We ran r2SCAN+rVV10 on monoclinic CdCu2SSnTe3 (Cm, no. 8) and found that its mean phonon frequency is 132 cm-1, its Debye temperature of the mean phonon frequency is 252 K, its widest phonon gap is 72 cm-1, its zero point energy is 24.5 meV/atom and its isochoric specific heat at 298 K is 0.247 J/(g K).

We ran r²SCAN on monoclinic Ba2Mg3Si4 (C2/m, no. 12) and found that its mean phonon frequency (Ba) is 90 cm-1, its mean phonon frequency (Mg) is 216 cm-1 and its mean phonon frequency (Si) is 235 cm-1.

We ran r2SCAN+rVV10 on trigonal Br7Nb3S (P3m1, no. 156) and found that its mean phonon frequency (Nb) is 205 cm-1, its mean phonon frequency (S) is 320 cm-1 and its mean phonon frequency (Br) is 135 cm-1.

We ran r²SCAN on CuAs2O6 (C2/m) and found that its mean phonon frequency (Cu) is 175 cm-1, its mean phonon frequency (As) is 317 cm-1 and its mean phonon frequency (O) is 521 cm-1.